Calculations on KRb3Li4Te4 [P-1] with HISS (remark: doubtful: it includes the strain energy of another functional's geometry) yield an energy relative to the I4mm order of -0.286 meV/atom. Calculations on Rb2I3BrF2 [Amm2] (Amm2 atomic arrangement with 0% mixed pairs) with PBE0-1/3+SOC (remark: doubtful: it includes the strain energy of another functional's geometry) yield an energy relative to the I4mm order of 28.91 meV/atom.